Simulation summary

Within PBEsol, BaTiO3 perovskite (pseudomorphic (110) layer, equibiaxial strain 0%, crystal symmetry R3m) (remark: not checked against measurements) is found to have a lowest zone-center optical phonon frequency of the 20-atom cell without LO-TO splitting of 100 cm⁻¹ and a highest Γ-point optical phonon frequency (20-atom cell, without LO-TO splitting) of 767 cm⁻¹.
rutile TiO2 with 1 Ti replaced by Si in a supercell of 8 formula units ((110)-oriented film, in-plane lattice parameters fixed to those of RuO2, space group P1) was studied in PBEsol (remark: not checked against measurements; for one orientation of the dopants), where its lowest zone-center optical phonon frequency of the 24-atom cell without LO-TO splitting equals 27 cm⁻¹ and its highest Γ-point optical phonon frequency (24-atom cell, without LO-TO splitting) equals 813 cm⁻¹.
Ba-doped SrTiO3 perovskite (3 Ba replacing Sr per 4 f.u.) (lowest arrangement found, (001) film clamped to the lattice of SrMoO3, space group Pm) was studied in PBEsol (remark: not checked against measurements; for one orientation of the dopants), where its lowest zone-center optical phonon frequency of the 20-atom cell without LO-TO splitting equals 94 cm⁻¹ and its highest Γ-point optical phonon frequency (20-atom cell, without LO-TO splitting) equals 784 cm⁻¹.
GdAlO3 perovskite (stress-free Pnma structure) was studied in PBEsol (remark: not checked against measurements), where its lowest zone-center optical phonon frequency of the 20-atom cell without LO-TO splitting equals 99 cm⁻¹ and its highest Γ-point optical phonon frequency (20-atom cell, without LO-TO splitting) equals 728 cm⁻¹.
Within PBEsol, a SrTiO3–SrHfO3 perovskite superlattice with (111) orientation (layers alternately 1 and 3 cation planes thick, unstressed cell, SG P21/c) (remark: not checked against measurements) is found to have a lowest zone-center optical phonon frequency of the 40-atom cell without LO-TO splitting of 72 cm⁻¹ and a highest Γ-point optical phonon frequency (40-atom cell, without LO-TO splitting) of 822 cm⁻¹.
Within PBEsol, Hf-substituted anatase TiO2 (1 Hf on Ti sites per 8 formula units) ((001)-oriented film under +2% biaxial strain, space group P2) (remark: not checked against measurements) is found to have a lowest zone-center optical phonon frequency of the 24-atom cell without LO-TO splitting of 51 cm⁻¹ and a highest Γ-point optical phonon frequency (24-atom cell, without LO-TO splitting) of 810 cm⁻¹.
rutile TiO2 with 1 Ti replaced by Si in a supercell of 8 formula units (pseudomorphic (101) layer on IrO2, P-1 symmetry) was studied in PBEsol (remark: not checked against measurements), where its lowest zone-center optical phonon frequency of the 24-atom cell without LO-TO splitting equals 71 cm⁻¹ and its highest Γ-point optical phonon frequency (24-atom cell, without LO-TO splitting) equals 814 cm⁻¹.
Within PBEsol, SrTiO3 perovskite ((001) film clamped to the lattice of SrNbO3, space group Ima2) (remark: not checked against measurements) is found to have a lowest zone-center optical phonon frequency of the 20-atom cell without LO-TO splitting of 65 cm⁻¹ and a highest Γ-point optical phonon frequency (20-atom cell, without LO-TO splitting) of 802 cm⁻¹.
rock-salt MgO ((111) film at +2% biaxial strain, space group R-3m) was studied in PBEsol (remark: not checked against measurements), where its lowest zone-center optical phonon frequency of the 16-atom cell without LO-TO splitting equals 251 cm⁻¹ and its highest Γ-point optical phonon frequency (16-atom cell, without LO-TO splitting) equals 540 cm⁻¹.
Within PBEsol, rutile-phase TiO2 containing 2 Al in place of Ti and 1 vacant O site per 8 formula units (lowest-energy arrangement considered, -1% biaxial epitaxial strain, (110) film, space group Cm, No. 8) (remark: not checked against measurements) is found to have a lowest zone-center optical phonon frequency of the 23-atom cell without LO-TO splitting of 108 cm⁻¹ and a highest Γ-point optical phonon frequency (23-atom cell, without LO-TO splitting) of 862 cm⁻¹.
a rutile cell of 8 TiO2 formula units with 1 Ti replaced with Al and 1 H inserted interstitially (lowest-energy configuration found, (001) film under 0% biaxial strain, space group P1) was studied in PBEsol (remark: not checked against measurements), where its lowest zone-center optical phonon frequency of the 25-atom cell without LO-TO splitting equals 68 cm⁻¹ and its highest Γ-point optical phonon frequency (25-atom cell, without LO-TO splitting) equals 3246 cm⁻¹.
Ta/N co-substituted anatase TiO2 with 1 Ta on the Ti sublattice and 1 N on the O sublattice per 8 f.u. (most stable of the configurations tested, unstressed, monoclinic Cm) was studied in PBEsol (remark: not checked against measurements), where its lowest zone-center optical phonon frequency of the 24-atom cell without LO-TO splitting equals 57 cm⁻¹ and its highest Γ-point optical phonon frequency (24-atom cell, without LO-TO splitting) equals 921 cm⁻¹.
rutile TiO2 with 1 Hf for Ti in 8 formula units ((101) film clamped to the lattice of RuO2, space group P-1) was studied in PBEsol (remark: not checked against measurements; for one orientation of the dopants), where its lowest zone-center optical phonon frequency of the 24-atom cell without LO-TO splitting equals 41 cm⁻¹ and its highest Γ-point optical phonon frequency (24-atom cell, without LO-TO splitting) equals 841 cm⁻¹.
Er-doped, O-deficient anatase TiO2 (2 Er_Ti + 1 V_O in 16 f.u.) (stress-free P1 structure, lowest-energy arrangement identified) was studied in PBEsol (remark: not checked against measurements; the anatase cell is probably only metastable), where its lowest zone-center optical phonon frequency of the 47-atom cell without LO-TO splitting equals 53 cm⁻¹ and its highest Γ-point optical phonon frequency (47-atom cell, without LO-TO splitting) equals 864 cm⁻¹.
Within PBEsol, RP-phase Sr3Ti2O7 with 2 Zr_Ti per 2 f.u. (stress-free P21 structure, lowest-energy arrangement identified) (remark: not checked against measurements) is found to have a lowest zone-center optical phonon frequency of the 24-atom cell without LO-TO splitting of 29 cm⁻¹ and a highest Γ-point optical phonon frequency (24-atom cell, without LO-TO splitting) of 800 cm⁻¹.
Within PBEsol, a coherent rutile TiO2/ZrO2 multilayer with periodic (100) stacking (2 and 1 cation planes in turn, stress-free, space group Pnn2) (remark: not checked against measurements; the rutile cell can't hold a distortion that may lower it) is found to have a lowest zone-center optical phonon frequency of the 36-atom cell without LO-TO splitting of 55 cm⁻¹ and a highest Γ-point optical phonon frequency (36-atom cell, without LO-TO splitting) of 814 cm⁻¹.
Within PBEsol, Ga/Sb co-substituted anatase TiO2 with 1 Ga and 1 Sb on the Ti sublattice per 8 f.u. (minimum-energy configuration among those examined, no residual stress, sp. gr. P-42m) (remark: not checked against measurements) is found to have a lowest zone-center optical phonon frequency of the 24-atom cell without LO-TO splitting of 65 cm⁻¹ and a highest Γ-point optical phonon frequency (24-atom cell, without LO-TO splitting) of 806 cm⁻¹.
a coherent rutile TiO2/SiO2 multilayer with periodic (100) stacking (1 and 1 cation planes in turn, stress-free, space group Cmmm) was studied in PBEsol (remark: not checked against measurements), where its lowest zone-center optical phonon frequency of the 12-atom cell without LO-TO splitting equals 71 cm⁻¹ and its highest Γ-point optical phonon frequency (12-atom cell, without LO-TO splitting) equals 848 cm⁻¹.
rutile TiO2 with 1 Zn for Ti and 2 interstitial H in 8 formula units (lowest arrangement found, stress-free, space group Cm) was studied in PBEsol (remark: not checked against measurements), where its lowest zone-center optical phonon frequency of the 26-atom cell without LO-TO splitting equals 71 cm⁻¹ and its highest Γ-point optical phonon frequency (26-atom cell, without LO-TO splitting) equals 3201 cm⁻¹.
Within PBEsol, TiO2:N (anatase, 2 N in place of O plus 1 vacant O site per 8 f.u.) (minimum-energy configuration among those examined, no residual stress, sp. gr. C2/m) (remark: not checked against measurements) is found to have a lowest zone-center optical phonon frequency of the 23-atom cell without LO-TO splitting of 49 cm⁻¹ and a highest Γ-point optical phonon frequency (23-atom cell, without LO-TO splitting) of 940 cm⁻¹.
GdScO3 perovskite (pseudomorphic (001) layer, equibiaxial strain +2%, crystal symmetry P21/m) was studied in PBEsol (remark: not checked against measurements), where its lowest zone-center optical phonon frequency of the 20-atom cell without LO-TO splitting equals 79 cm⁻¹ and its highest Γ-point optical phonon frequency (20-atom cell, without LO-TO splitting) equals 647 cm⁻¹.
Within PBEsol, TiO2 crystallized in the anatase phase (pseudomorphic (001) layer on LaNiO3, I41/amd symmetry) (remark: not checked against measurements) is found to have a lowest zone-center optical phonon frequency of the 24-atom cell without LO-TO splitting of 66 cm⁻¹ and a highest Γ-point optical phonon frequency (24-atom cell, without LO-TO splitting) of 794 cm⁻¹.
Within PBEsol, (P + N)-doped rutile TiO2 (8-f.u. cell, 2 Ti replaced with P, 2 O replaced with N) (stress-free C2 structure, lowest-energy arrangement identified) (remark: not checked against measurements; the rutile cell is partly reconstructed) is found to have a lowest zone-center optical phonon frequency of the 24-atom cell without LO-TO splitting of 122 cm⁻¹ and a highest Γ-point optical phonon frequency (24-atom cell, without LO-TO splitting) of 1096 cm⁻¹.
LaAlO3 perovskite (stress-free, space group Imma) was studied in PBEsol (remark: not checked against measurements), where its lowest zone-center optical phonon frequency of the 20-atom cell without LO-TO splitting equals 34 cm⁻¹ and its highest Γ-point optical phonon frequency (20-atom cell, without LO-TO splitting) equals 753 cm⁻¹.
Within PBEsol, anatase TiO2 with 1 B for Ti and 1 interstitial H in 8 formula units (lowest arrangement found, stress-free, space group P1) (remark: not checked against measurements) is found to have a lowest zone-center optical phonon frequency of the 25-atom cell without LO-TO splitting of 60 cm⁻¹ and a highest Γ-point optical phonon frequency (25-atom cell, without LO-TO splitting) of 2888 cm⁻¹.
anatase TiO2 with 2 Y for Ti and 1 O vacancy in 16 formula units (lowest arrangement found, stress-free, space group P1) was studied in PBEsol (remark: not checked against measurements; the anatase cell is probably only metastable), where its lowest zone-center optical phonon frequency of the 47-atom cell without LO-TO splitting equals 58 cm⁻¹ and its highest Γ-point optical phonon frequency (47-atom cell, without LO-TO splitting) equals 861 cm⁻¹.
Within PBEsol, a Ruddlesden-Popper Sr3Ti2O7 supercell (2 f.u.) containing 2 La on the Sr sublattice and 2 Sc on the Ti sublattice (minimum-energy configuration among those examined, no residual stress, sp. gr. P-1) (remark: not checked against measurements) is found to have a lowest zone-center optical phonon frequency of the 24-atom cell without LO-TO splitting of 65 cm⁻¹ and a highest Γ-point optical phonon frequency (24-atom cell, without LO-TO splitting) of 769 cm⁻¹.
Within PBEsol, KTaO3 perovskite ((001) film at +2% biaxial strain, space group Amm2) (remark: not checked against measurements) is found to have a lowest zone-center optical phonon frequency of the 20-atom cell without LO-TO splitting of 81 cm⁻¹ and a highest Γ-point optical phonon frequency (20-atom cell, without LO-TO splitting) of 897 cm⁻¹.
the Ruddlesden-Popper form of Ba3Sn2O7 (fully relaxed, space group I4/mmm) was studied in PBEsol (remark: not checked against measurements), where its lowest zone-center optical phonon frequency of the 24-atom cell without LO-TO splitting equals 56 cm⁻¹ and its highest Γ-point optical phonon frequency (24-atom cell, without LO-TO splitting) equals 719 cm⁻¹.
a coherent rutile TiO2/HfO2 multilayer with periodic (100) stacking (5/1 cation-layer sequence, zero stress, sp. gr. P2) was studied in PBEsol (remark: not checked against measurements; the rutile cell can't hold a distortion that may lower it), where its lowest zone-center optical phonon frequency of the 36-atom cell without LO-TO splitting equals 54 cm⁻¹ and its highest Γ-point optical phonon frequency (36-atom cell, without LO-TO splitting) equals 816 cm⁻¹.
rutile-type TiO2 ((100) film at +3% biaxial strain, space group Pnn2) was studied in PBEsol (remark: not checked against measurements), where its lowest zone-center optical phonon frequency of the 24-atom cell without LO-TO splitting equals 64 cm⁻¹ and its highest Γ-point optical phonon frequency (24-atom cell, without LO-TO splitting) equals 794 cm⁻¹.
rutile TiO2 with 2 Ga for Ti and 1 O vacancy in 8 formula units (lowest arrangement found, stress-free, space group P1) was studied in PBEsol (remark: not checked against measurements), where its lowest zone-center optical phonon frequency of the 23-atom cell without LO-TO splitting equals 62 cm⁻¹ and its highest Γ-point optical phonon frequency (23-atom cell, without LO-TO splitting) equals 834 cm⁻¹.